PET-OMAD-S (machine-learned potential) gives Mg2GeZnS4 in P4mm an incompressibility of 74 GPa.

LDA predicts that alpha-quartz O₂Si in P3₂21, trigonal (remark: doubtful: the cell is unstable against strain in DFT) has an incompressibility of 50 GPa. In experiments on it, the bulk modulus is 36 GPa (quartz, 298 K).